First-principles data

## β-erbium disilicate
HSE06 results
remark: 4f levels left out
computed band gap Eg: 6.71 eV